Crystal  Space group  Functional  Average volume per atom [Å³ per atom]
NiRu4  I4/mmm  DFT-r2SCAN  13